Calculations on interstitial Hf in monoclinic HfO2 (P21/c) (net spin 0 μB at charge +2 and 1 μB at charge +1) with r2SCAN (remark: a lower electronic state was found; the host also self-traps holes; such energies were too low in their lab check) yield a vertical emission energy if radiative (hole capture at charge +1) of 2.69 eV and a vertical photoionization energy (hole release from charge +2) of 4.22 eV.